Simulation summary

Compound; Symmetry; Case; Method; Remark; Result
Ru(CH2CHCHCH2)(PhEt) adsorbed on Ru(10-15); -; PhEt: ethylbenzene; detailed balance with unit sticking on RPBE//rev-vdW-DF2; the same calculation in rev-vdW-DF2 missed its lab check on binding energies; "log10 of the desorption rate constant in s⁻¹ (200 °C) -1.9; log10 of the desorption rate constant in s⁻¹ (300 °C) 1.4; log10 of the desorption rate constant in s⁻¹ (400 °C) 3.7"
an isolated pair of neutral B and Lu atoms; -; lowest electronic state found, spin-unrestricted; scalar-relativistic r2SCAN; -; "net number of unpaired spins (0.15 Å apart) 4; net number of unpaired spins (0.2 Å apart) 4; net number of unpaired spins (0.25 Å apart) 2; net number of unpaired spins (0.3 Å apart) 2; net number of unpaired spins (0.35 Å apart) 0.00; net number of unpaired spins (0.4 Å apart) 0.00"
BN; F-43m; vacancy of N, charge +2, spin 1/2, about Td symmetry, nucleus: N with 4 B at 1.49 to 1.61 Å, 1.49 Å from the atom with the most spin, mean of 12 alike; r2SCAN on HSE06 geometries; -; "quadrupole coupling eQVzz/h of ¹⁴N -0.55 MHz; net spin on the atom (in its Voronoi cell) 0.013 electrons"
HfO2; Pca21; interstitial H, with the pure elements as reservoirs; r2SCAN with HSE06 band edges; "a lower state may be missing; not checked against measurements"; "formation energy with Fermi level in mid gap 0.53 eV; most stable charge with Fermi level in mid gap 1 e"
layered hexagonal (held flat) GaN with Mg on 25% of the cation sites and Hf on 25% of the cation sites; -; stress-free, one quasi-random Ga24Mg12Hf12N48 cell; PBEsol; not checked against measurements; energy relative to the wurtzite phase 102.2 meV per formula unit
amorphous Si3N4 with 4.3 NH2 and 4.3 NH per nm²; -; "reaction Mo(CO)6 → MoC6O6(NH2)* (in which the surface's Si-N bond parts, with what it took from the surface in brackets) at a full inhibitor layer of CF3COOH (bound by CF3COOH + NH2* → C2O2F3* + NH3; 3.4 per nm²), 1.16 nm² cell"; r2SCAN+rVV10; "one patch of a glass that a learned potential made; the slab has a lower form"; "reacting O-Si distance at the transition state 2.19 Å; reacting C-N distance at the transition state 1.49 Å; reacting Si-N distance at the transition state 1.92 Å"
amorphous InGaZnO4 (cooled at 270 K/ps); -; "12 O atoms (those within 4 Å of the defect) at an O vacancy holding one H (charge -1; as H on metal; the missing O was bonded to 2 In and 2 Zn; nearest metals Zn at 1.8 Å, In at 2.1 Å, Zn at 2.1 Å, In at 2.4 Å and Ga at 3.3 Å)"; r2SCAN; "not checked against measurements; a learned potential made the glass; it may ionize in a larger cell; metals trap two of the electrons, and in HSE06 such forms are almost never as stable as charge +1; without the cell's charged background, about 0.2 eV higher per unit of positive charge"; mean initial-state O 1s binding-energy shift (relative to the same atoms without the defect) -0.02 eV
HfAl2O5 in non-crystalline form; -; reaction Al-O + NH3 → Al-NH2 + H-O of one molecule with one Al-O bond, one typical bond, r(Al–O) = 1.79 Å, CN(attacked Al) = 4 O, CN(leaving O) = 1 Al + 2 Hf, θ at O = 120°, 128° relative to the bond; transition-state theory on r2SCAN+rVV10; "not checked against measurements; a learned potential made the glass; other bonds change too; may be several orders of magnitude too high; the search is unsure in glasses with a metal; rough, as the saddle's unstable mode wasn't resolved; the attacked bond doesn't fully break; a higher saddle may lie on the way; no tunnelling or back reaction"; log10 of the rate per bond in s⁻¹ (in equilibrium with the gas at 1 bar, 25 °C) -40.6
amorphous In-Ga-O with In:Ga = 1:1; -; "O atom (bonded to 3 In and 1 Ga; 2.70 Å from the defect) at interstitial H (charge +1; as a hydroxyl; nearest metals Ga at 2.4 Å, In at 2.6 Å, Ga at 2.9 Å, In at 3.0 Å and In at 3.2 Å)"; r2SCAN; "such values missed their lab check; a learned potential made the glass"; "quadrupole coupling C_Q of ¹⁷O -3.10 MHz; field-gradient asymmetry η 0.55"
a-SiO2 on a-InGaZnO4; -; "Ga vacancy with added H (charge 0; 2.8 Å into the amorphous InGaZnO4 from the interface; nearest its centre are H at 0.6 Å, O at 1.4 Å and O at 1.9 Å) in a stack"; PBEsol on HSE06 geometries; "atoms' shifts narrowly missed their lab check; one small model of the interface; includes a wider rearrangement of the stack"; "initial-state O 1s binding-energy shift caused by the defect (one atom 3.5 Å from the defect's centre, the 2nd highest in value of 3 sorts there) -0.15 eV; initial-state O 1s binding-energy shift caused by the defect (one atom 3.5 Å from the defect's centre, the highest in value of 3 sorts there) 0.07 eV; initial-state O 1s binding-energy shift caused by the defect (one atom 3.6 Å from the defect's centre, the lower in value of 2 sorts there) -0.35 eV; initial-state O 1s binding-energy shift caused by the defect (one atom 3.6 Å from the defect's centre, the higher in value of 2 sorts there) 0.23 eV; initial-state Ga 2p binding-energy shift caused by the defect (one atom 3.7 Å from the defect's centre) 0.04 eV; initial-state O 1s binding-energy shift caused by the defect (one atom 3.8 Å from the defect's centre) 0.04 eV"
TaPtTe5; Cmcm; r2SCAN structure, axes a < b < c; r2SCAN + Boltzmann transport with a constant mean free path; "this method missed its lab check; without dispersion, so weakly bound layers or chains may lie too far apart; so anisotropic that a polycrystal's value can lie far from the mean; numerically unsure, as it hardly conducts in one direction"; "ordinary weak-field Hall coefficient at 295 K (negative if electron-like) (field along a) 49.8 ×10⁻¹⁰ m³/C; ordinary weak-field Hall coefficient at 295 K (negative if electron-like) (field along b) 7.55 ×10⁻¹⁰ m³/C; ordinary weak-field Hall coefficient at 295 K (negative if electron-like) (field along c) 11.8 ×10⁻¹⁰ m³/C; ordinary weak-field Hall coefficient at 295 K (negative if electron-like) (averaged over directions) 23.1 ×10⁻¹⁰ m³/C"
the gas-phase ligand exchange VOCl3 + BH3 → VH(O)Cl2 + BH2Cl; -; -; ωB97M-V//ωB97X-D3(BJ); -; "Eckart tunneling factor at the highest transition state (100 °C) 1; Eckart tunneling factor at the highest transition state (200 °C) 1; Eckart tunneling factor at the highest transition state (300 °C) 1; Eckart tunneling factor at the highest transition state (400 °C) 1"